An O atom (bonded to 4 In; 3.83 Å from the defect) at interstitial H (charge +1; as a hydroxyl; nearest metals In at 2.5 Å, In at 2.6 Å, In at 2.6 Å, In at 3.0 Å and In at 3.4 Å) in amorphous In2O3 (a-In2O3) was studied in LAK on r2SCAN geometries (remark: such values missed their lab check; a learned potential made the glass; the sign means little, as η is near 1), where its quadrupole coupling C_Q of ¹⁷O equals 2.32 MHz.
Within harmonic transition-state theory on optB88-vdW//rev-vdW-DF2, the reaction Ru(C6H6)(chd)* → Ru(C6H6)* + chd* on Al-terminated RuAl(100) precovered with 22.3 Ru per nm² (1.61 nm² cell, chd: 1,3-cyclohexadiene) (remark: the same calculation in rev-vdW-DF2 missed its lab check on clean surfaces' barriers; the search may have missed a lower arrangement of the layer; no saddle, and the path may rise further; may be too fast, as any rise to the separated fragments isn't counted) is found to have a log10 of the reaction probability per collision from the gas (300 °C) of 0.0.